Compound; Case; Method; Remark; Result
pristine Ru(0001) surface; "reaction F* + SiF3* → SiF4 (ligand's removal by a reducing agent's fragment; following SiF4 → SiF3* + F*; the grafted Si is bonded to three Ru of the surface), 1.01 nm² supercell"; RPBE//r2SCAN+rVV10; not checked against measurements; "activation barrier 0.32 eV; reverse barrier (from the adsorbed products) 0.05 eV"
bare (100) face of TiN; "reaction [C4H9S]* + W(CO)6 → [C4H9S]W(CO)5* + CO at a full inhibitor layer of butanethiol (bound by BuSH → C4H9S* + ½ H2; 5.6 per nm²), less one molecule per cell,, surface cell area 1.78 nm²"; optB88-vdW//r2SCAN+rVV10; "not checked against measurements; a higher saddle may lie on the way; a structure isn't fully relaxed; an unconfirmed saddle; the reference layer relaxed to a lower form"; activation barrier (from the adsorbed state) 3.07 eV
pristine W(110); reaction CF3C2H4SH → C3H4F3S* + H* (by C-H scission), surface cell area 1.13 nm²; rev-vdW-DF2//r2SCAN+rVV10; r2SCAN+rVV10 missed its lab check on barriers; "activation barrier (from the adsorbed state) 0.67 eV; transition-state energy (relative to the separated reactants) -1.04 eV"
β-Si3N4(0001) with 6.0 NH2 and 6.0 NH per nm²; reaction N-H* + MoF6 → N-MoF5* + HF (first ligand exchange), 1.50 nm² cell; HSE06-D3(BJ)//r2SCAN+rVV10; "r2SCAN+rVV10 missed its lab check on barriers; a lower path may exist"; "activation barrier (from the adsorbed state) 1.17 eV; transition-state energy (relative to the separated reactants) 0.12 eV; overall barrier (largest rise from any state to a later one, desorption included) 1.17 eV"
amorphous Al2O3 with 7.2 OH per nm²; "reaction C4H12NSi* + H2O → C4H13NOSi + H* at a full inhibitor layer of bis(dimethylamino)dimethylsilane (bound by SiMe2(NMe2)2 + H* → SiC4H12N* + C2H7N; 1.8 per nm²), 1.11 nm² cell"; r2SCAN+rVV10; "this method missed its lab check on layers' densities and losses; a higher saddle may lie on the way; one patch of a glass that a learned potential made; the slab has a lower form"; "activation barrier (from the adsorbed state) 1.95 eV; transition-state energy (relative to the separated reactants) 1.07 eV"
Si(110), with one H on each top Si atom; etch step (*Si)(*SiH)2SiH + H2O(g) + H2O(g) → (*Si)(*SiH)SiH(OH) + *SiH2 + H2O(g) (H2O breaking the Si-Si chain bond, with a second H2O as the proton's relay), 1.25 nm² cell; HSE06-D3(BJ)//r2SCAN+rVV10; "r2SCAN+rVV10 missed its lab check on barriers; a lower path may exist"; "activation barrier (from the adsorbed state) 1.95 eV; transition-state energy (relative to the separated reactants) 1.47 eV; reverse barrier (from the adsorbed products) 1.47 eV"
a-SiO2 with a surface OH coverage of 4.1 per nm²; reaction O-H* + SiH3Me → O-SiH2Me* + H2 (SiH3Me = methylsilane), surface cell area 1.45 nm²; ωB97M-V//r2SCAN+rVV10; "r2SCAN+rVV10 missed its lab check on barriers; one patch of a glass that a learned potential made; the slab has a lower form"; "activation barrier (from the adsorbed state) 1.78 eV; transition-state energy (relative to the separated reactants) 1.25 eV"
H-Ge(110) surface with each top Ge atom singly terminated; etch step (*Ge)(*GeH)2GeH + H2O(g) → (*Ge)(*GeH)GeH(OH) + *GeH2 (H2O breaking the Ge-Ge chain bond), cell area 1.36 nm²; r2SCAN+rVV10; this method missed its lab check on barriers; "activation barrier (from the adsorbed state) 1.83 eV; transition-state energy (relative to the separated reactants) 1.68 eV; reverse barrier 0.74 eV; overall barrier (largest rise from any state to a later one) 1.83 eV"
pristine Pt(111); reaction HfCp2Me2 → Hf(C5H5)2Me* + Me* (HfCp2Me2 = bis(cyclopentadienyl)dimethylhafnium), surface cell area 1.07 nm²; r2SCAN+rVV10; "this method missed its lab check on barriers; a lower path may exist; a lower, reacted state exists; its electronic state is in doubt"; activation barrier (from the adsorbed state) 0.23 eV
Cl-covered Si(001)-2×1; "reaction GeH4(g) + Cl* → GeH3* + HCl(g) (exchange with a surface group; the two bonds swap partners) at a surface Ge atom next to Ge, 2.36 nm² supercell"; HSE06-D3(BJ)//r2SCAN+rVV10; not checked against measurements; "activation barrier (from the adsorbed state) 1.47 eV; transition-state energy (relative to the separated reactants) 1.29 eV; reverse barrier (from the adsorbed products) 1.21 eV"
clean 2×1-reconstructed Si(001) surface with one P impurity just beneath the reaction site; reaction PH3(g) → PH2* + H* (dissociative adsorption) at the two atoms of one dimer (bare Si and bare Si), 2.36 nm² supercell; RPBE//r2SCAN+rVV10; "r2SCAN+rVV10 missed its lab check on barriers; the adsorbed state is at another site"; activation barrier (from the adsorbed state) 0.70 eV
OH-terminated a-MoO3 (4.1 OH/nm²) as a model for molybdenum native oxide; reaction O-H* + Ru(C6H6)(chd) → O-Ru(C6H6)(chd·H)* (Ru(C6H6)(chd) = (benzene)(1,3-cyclohexadiene)ruthenium), surface cell area 1.46 nm²; r2SCAN+rVV10; "this method missed its lab check on barriers; a lower path may exist; from a constrained structure, not a true saddle; its electronic state is in doubt; one patch of a glass that a learned potential made"; "activation barrier (from the adsorbed state) 1.73 eV; transition-state energy (relative to the separated reactants) -0.12 eV"
amorphous TiO2 with 4.1 OH per nm², carrying the product of O-H* + MoF6 → O-MoF5* + HF (with that O pulled off the surface in the product's settled form); reaction MoOF5* + H2 → MoHOF4* + HF, surface cell area 1.46 nm²; HSE06-D3(BJ)//r2SCAN+rVV10; "not checked against measurements; one patch of a glass that a learned potential made; the adsorbed and transition states count from slightly different forms of the surface; the precursor's own reaction is doubtful; the reference surface relaxed to a lower form; the surface rearranged as it relaxed"; activation barrier (from the adsorbed state) 1.53 eV
m-HfO2(001), clean surface; etch step CCl4(g) → CCl3 (near the surface, with no covalent bond to it) + Cl (on 2 Hf), where the CCl3 is held as a cation (CCl4 breaking its C-Cl bond), 1.06 nm² supercell; HSE06-D3(BJ)//r2SCAN+rVV10; "not checked against measurements; the surface is metastable, as it has a lower form"; "activation barrier (from the adsorbed state) 0.78 eV; transition-state energy (relative to the separated reactants) 0.10 eV; overall barrier (largest rise from any state to a later one) 0.78 eV"
amorphous Si2N2O surface terminated with 1.7 NH2, 3.4 OH and 3.4 NH groups per nm²; reaction O-H* + Ru(EtCp)2 → O-Ru(EtCp)* + EtCpH (Ru(EtCp)2 = bis(ethylcyclopentadienyl)ruthenium), surface cell area 1.18 nm²; optB88-vdW//r2SCAN+rVV10; "r2SCAN+rVV10 missed its lab check on barriers; its edge-sharing tetrahedra may be unusually reactive; one patch of a glass that a learned potential made; the slab has a lower form"; "activation barrier (from the adsorbed state) 1.98 eV; transition-state energy (relative to the separated reactants) 0.84 eV"
bare Cu(111); reaction SiPh(OMe)3 → SiPh(OMe)2* + OMe* (SiPh(OMe)3 = trimethoxy(phenyl)silane), 1.48 nm² cell; RPBE//r2SCAN+rVV10; r2SCAN+rVV10 missed its lab check on barriers; "activation barrier (from the adsorbed state) 1.28 eV; transition-state energy (relative to the separated reactants) 3.02 eV"
otherwise H-passivated 4H-SiC(0001) surface with bilayer-high steps; "reaction B(CH3)3(g) → B(CH3)2* + CH3* (dissociative adsorption; B(CH3)2 goes to the C atom and CH3 to the Si atom) at an atom of a step's edge and a top atom bonded to it (bare C and bare Si), 2.62 nm² supercell"; r2SCAN+rVV10; this method missed its lab check on barriers; "activation barrier (from the adsorbed state) 0.10 eV; transition-state energy (relative to the separated reactants) -0.39 eV; reverse barrier 2.11 eV; overall barrier (largest rise from any state to a later one) 0.10 eV"
Al2SiO5 in non-crystalline form; reaction Si-O + NH3 → Si-NH2 + H-O of one molecule with one Si-O bond, mean of representative bonds, n = 3; r2SCAN+rVV10; "barely checked against measurements; a learned potential made the glass; probably about 0.2 eV too low, to judge by coupled cluster on molecules; the search is unsure in glasses with a metal; at some sites the attacked bond doesn't fully break; includes the molecule's move from another atom, where it may react more easily; at some sites a higher saddle may lie on the way"; activation barrier (from the molecule's lowest state beside the bond) 2.53 eV
amorphous Zn2SiO4; reaction Si-O + H2O → Si-OH + H-O of one molecule with one Si-O bond, at one 1.62 Å bond picked for a low transition state, with the attacked Si bonded to 4 O, and the leaving O to 1 Si and 2 Zn at angles of 95° and 142° to the bond; r2SCAN+rVV10; "barely checked against measurements; a learned potential made the glass; other bonds change too; probably about 0.2 eV too low, to judge by coupled cluster on molecules; the search is unsure in glasses with a metal; includes the molecule's move from another atom, where it may react more easily; the attacked bond doesn't fully break"; activation barrier (from the molecule's lowest state beside the bond) 0.65 eV
bare Co(0001); reaction Zr(NMe2)4 → Zr(NMe2)3* + NMe2* (Zr(NMe2)4 = tetrakis(dimethylamido)zirconium), 0.84 nm² cell; RPBE//r2SCAN+rVV10; "r2SCAN+rVV10 missed its lab check on barriers; crowded by its periodic images"; "activation barrier (from the adsorbed state) 0.52 eV; transition-state energy (relative to the separated reactants) 1.27 eV"
Re(0001) with 8.6 O/nm² on the terrace; etch step *ReO + *O → ReO2(g) (the Re is an adatom, and takes O from the terrace), 1.05 nm² supercell; r2SCAN+rVV10; not checked against measurements; activation barrier 1.01 eV
hydroxylated m-ZrO2(-111) surface (4.5 bridging OH/nm²); reaction O-H* + Ru(EtCp)(NC4H4) → O-Ru(EtCp)* + pyrrole (Ru(EtCp)(NC4H4) = (ethylcyclopentadienyl)(pyrrolyl)ruthenium), surface cell area 1.33 nm²; ωB97M-V//r2SCAN+rVV10; "r2SCAN+rVV10 missed its lab check on barriers; a higher saddle may lie on the way; a lower path may exist"; "activation barrier (from the adsorbed state) 2.02 eV; transition-state energy (relative to the separated reactants) 0.21 eV"
bare Mo(110); "reaction C6H13* → C6H12 + H* at a full inhibitor layer of hexanethiol (bound by HexSH → C6H13* + S* + ½ H2; 2.6 per nm²), 1.54 nm² cell"; r2SCAN+rVV10; this method missed its lab check on layers' densities and losses; "activation barrier 0.31 eV; reaction energy (to the adsorbed products) 0.06 eV; reaction energy (to the separated products) 1.35 eV; desorption energy of the gaseous product 1.29 eV"